{"compound": "amorphous ternary oxide containing gallium and zinc in a mole ratio of 1 to 1", "system": "Ga atom (bonded to 4 O; 3.93 Å from the defect) at an O vacancy (charge +2; the missing O was bonded to 1 Ga and 3 Zn; nearest metals Ga at 2.1 Å, Zn at 2.2 Å, Zn at 2.2 Å, Zn at 2.2 Å and Ga at 3.0 Å)", "method": "LAK on r2SCAN geometries", "remark": "such values missed their lab check; a learned potential made the glass; includes a lasting rearrangement of the glass", "⁷¹Ga quadrupole coupling constant (C_Q) [MHz]": -13.8}
{"compound": "amorphous InGaZnO4 quenched at 3 K/ps", "system": "Ga atom (bonded to 4 O; 2.56 Å from the defect) at interstitial H (charge +1; as a hydroxyl; nearest metals Ga at 2.3 Å, Zn at 2.4 Å, Zn at 2.5 Å, Ga at 2.6 Å and Zn at 3.2 Å)", "method": "LAK on r2SCAN geometries", "remark": "such values missed their lab check; a learned potential made the glass", "⁷¹Ga quadrupole coupling constant (C_Q) [MHz]": 31.0}
{"compound": "amorphous ternary oxide containing indium and gallium in a mole ratio of 1 to 5", "system": "Ga atom (bonded to 4 O; 2.38 Å from the defect) at interstitial H (charge -1; as H on metal; nearest metals Ga at 1.6 Å, Ga at 2.0 Å, Ga at 2.4 Å, In at 3.1 Å and Ga at 3.2 Å)", "method": "HSE06 on r2SCAN geometries", "remark": "such values missed their lab check; a learned potential made the glass; usually not the lowest form at this charge; the sign means little, as η is near 1", "⁷¹Ga quadrupole coupling constant (C_Q) [MHz]": 18.7}
{"compound": "Ga2O3 in the amorphous state", "system": "Ga atom (bonded to 5 O at 1.92 to 2.05 Å), defect-free quenched configuration #4", "method": "HSE06 on r2SCAN geometries", "remark": "such values missed their lab check; a learned potential made the glass; the sign means little, as η is near 1", "⁷¹Ga quadrupole coupling constant (C_Q) [MHz]": -20.1}
{"compound": "amorphous In-Ga-Zn-O (In:Ga:Zn = 2:3:1)", "system": "Ga atom (bonded to 4 O; 3.03 Å from the defect) at interstitial H (charge -1; as a hydroxyl; nearest metals Ga at 2.5 Å, In at 2.5 Å, Ga at 2.6 Å, Ga at 3.0 Å and Ga at 3.0 Å)", "method": "LAK on r2SCAN geometries", "remark": "such values missed their lab check; a learned potential made the glass; it may ionize in a larger cell; metals trap two of the electrons, and in HSE06 such forms are almost never as stable as charge +1", "⁷¹Ga quadrupole coupling constant (C_Q) [MHz]": -9.3}
{"compound": "amorphous In-Ga-Zn-O (In:Ga:Zn = 1:1:2)", "system": "Ga atom (bonded to 4 O at 1.80 to 1.87 Å), defect-free quenched configuration #2", "method": "r2SCAN", "remark": "such values missed their lab check; a learned potential made the glass; the sign means little, as η is near 1", "⁷¹Ga quadrupole coupling constant (C_Q) [MHz]": 12.7, "quadrupolar asymmetry parameter η_Q": 0.95}
{"compound": "amorphous In-Ga oxide (In:Ga = 1:1)", "system": "Ga atom (bonded to 4 O; 3.40 Å from the defect) at an O vacancy (charge 0; the missing O was bonded to 3 In; nearest metals In at 1.7 Å, In at 1.9 Å, In at 2.6 Å, Ga at 3.4 Å and Ga at 3.5 Å)", "method": "LAK on r2SCAN geometries", "remark": "such values missed their lab check; a learned potential made the glass", "⁷¹Ga quadrupole coupling constant (C_Q) [MHz]": 20.6}
{"compound": "amorphous In-Ga-Zn-O (In:Ga:Zn = 3:1:2)", "system": "Ga atom (bonded to 4 O; 3.94 Å from the defect) at an O vacancy holding two H (charge +2; as one H on metal and a hydroxyl; the missing O was bonded to 1 In, 1 Ga and 2 Zn; nearest metals Zn at 1.7 Å, Ga at 2.0 Å, Zn at 2.1 Å, In at 3.0 Å and Ga at 3.4 Å)", "method": "r2SCAN", "remark": "such values missed their lab check; a learned potential made the glass; includes a lasting rearrangement of the glass", "⁷¹Ga quadrupole coupling constant (C_Q) [MHz]": -18.4, "quadrupolar asymmetry parameter η_Q": 0.72}
{"compound": "amorphous ternary oxide containing indium and gallium in a mole ratio of 2 to 1", "system": "Ga atom (bonded to 5 O; 3.44 Å from the defect) at interstitial H (charge +1; as a hydroxyl; nearest metals Ga at 2.5 Å, Ga at 2.6 Å, In at 2.7 Å, In at 2.8 Å and In at 2.9 Å)", "method": "HSE06 on r2SCAN geometries", "remark": "such values missed their lab check; a learned potential made the glass", "⁷¹Ga quadrupole coupling constant (C_Q) [MHz]": -20.2}
{"compound": "amorphous ternary oxide containing gallium and zinc in a mole ratio of 2 to 1", "system": "Ga atom (bonded to 4 O at 1.85 to 1.87 Å), defect-free quenched configuration #2", "method": "r2SCAN", "remark": "such values missed their lab check; a learned potential made the glass", "⁷¹Ga quadrupole coupling constant (C_Q) [MHz]": 12.8, "quadrupolar asymmetry parameter η_Q": 0.34}
{"compound": "amorphous In-Ga-Zn oxide (In:Ga:Zn = 2:1:1)", "system": "Ga atom (bonded to 4 O; 3.54 Å from the defect) at an O vacancy (charge +2; the missing O was bonded to 2 In and 2 Zn; nearest metals Zn at 1.8 Å, Zn at 2.1 Å, In at 2.3 Å, In at 2.7 Å and Ga at 3.3 Å)", "method": "r2SCAN", "remark": "such values missed their lab check; a learned potential made the glass; includes a lasting rearrangement of the glass", "⁷¹Ga quadrupole coupling constant (C_Q) [MHz]": 9.7, "quadrupolar asymmetry parameter η_Q": 0.26}
{"compound": "amorphous In-Ga-Zn-O (In:Ga:Zn = 4:2:3)", "system": "Ga atom (bonded to 5 O; 3.56 Å from the defect) at an O vacancy holding two H (charge 0; as two H on metals; the missing O was bonded to 4 In; nearest metals In at 2.1 Å, In at 2.2 Å, In at 2.6 Å, In at 2.6 Å and In at 3.3 Å)", "method": "LAK on r2SCAN geometries", "remark": "such values missed their lab check; a learned potential made the glass", "⁷¹Ga quadrupole coupling constant (C_Q) [MHz]": 15.9}